DFT results

zincite (OZn), pair made of a F-on-O substitution and a missing Zn atom, charge 0, spin 1/2, about C1 symmetry, nucleus: Zn with 4 O at 1.93 to 2.01 Å, 2.01 Å from the atom with the most spin / PBEsol on HSE06 geometries / quadrupole coupling constant of ⁶⁷Zn 8.12 MHz / site spin magnetisation (Voronoi-cell integration) 0.017 electrons